First-principles data

crystal, case, method, remark, "Ea (overall, without ZPE) [eV]"
penetration of atomic oxygen into the silicon-terminated (011) surface of PtSi, "axes b < a < c, 1.3 O atoms/nm², from its most stable site up to 2.37 Å deep to that 2.37 to 4.73 Å deep", RPBE on rescaled rev-vdW-DF2 geometries, "not checked against measurements; metastable, as a structure with a displaced host atom lies lower", 1.33
inward diffusion of Cl at the Sc-terminated ScSi(010) surface, "axes c < a < b, 1.7 Cl atoms/nm², from its most stable site on the surface to that 2.15 to 4.3 Å deep", r2SCAN+rVV10 on rescaled rev-vdW-DF2 geometries, not checked against measurements; the saddle leads to a state with a displaced host atom, 6.15